Calculated properties

Crystal; Space group; Case; Functional; Result
Pt2S2SeTe; Pm; +0.75% shear strain between [010] and [100]; rVV10; "average DOS within approximately ±0.2 eV of the Fermi level 0.243 states/eV per atom; strain energy 0.116 meV atom⁻¹; shear stress component 0.231 GPa"
NaBaTeF; P4/nmm, tetragonal; -; G0W0+BSE; "exciton binding energy (lowest direct state) 0.486 eV; n at 589 nm including e–h interaction 2.146"